Calculated properties

- monoclinic arsenic triselenide, Bi_Se defect (site 2 of 3), sublattice concentration 1/24: r2SCAN+D3(BJ) substitution energy 1.14 eV
- TiFe2Ga (Fm-3m), neutral Fe vacancy, 32-atom cell: BEEF-vdW density of states within about 0.4 eV of the Fermi level 0.964 states/eV per atom, spin polarisation near the Fermi level -51.89 %, largest spin moment on one atom 1.104 μB
- triclinic CsHIF₇ (P-1, no. 2), (010) surface plane, 15.5 Å thick film: HSE06 surface energy 0.11 J/m2
- monoclinic ordered Ge₀.₇₅Si₀.₂₅C (Cm, no. 8), (010) surface plane, 9.8 Å thick film: HSE06 theoretical band gap 0.00 eV
- In2Te (P-3m1), neutral In interstitial, 54-atom cell: LDA (remark: doubtful) density of states within about 0.4 eV of the Fermi level 0.312 states/eV per atom
- monoclinic SrTlO₂Br (P2₁/m, no. 11), (001) surface plane, 16.4 Å thick film: HSE06 mean distance to the nearest neighbour 2.284 Å, distance between the film's outermost nuclei 13.96 Å, shortest distance between two atoms 2.014 Å
- Na2ThP2 (P-3m1), (10-11) surface, 10.1 Å film: PBEsol ionization potential 3.49 eV
- tetragonal BaCoGa₆ (P4/mmm, no. 123), Zn_Ga defect (next to 5 Ga), Zn doping level: 16.7%: r2SCAN density of states within about 0.4 eV of the Fermi level 0.548 states/eV per atom